Simulation summary

a C dangling bond (three Si back bonds) near the interface of SiO$_{2}$ with the polar faces of 4H-SiC (4H-SiC(000$\bar{1}$) C-face/SiO$_{2}$, interface no. 2, 1.0 Å on the semiconductor side) was studied in HSE (remark: one site in one model; this method failed its lab check), where its transition level above valence band of 4H-SiC (0/-1) equals 1.77 eV, its transition level below conduction band of 4H-SiC (0/-1) equals 1.37 eV, its transition level above valence band of amorphous SiO2 (0/-1) equals 4.12 eV and its transition level below conduction band of amorphous SiO2 (0/-1) equals 3.35 eV.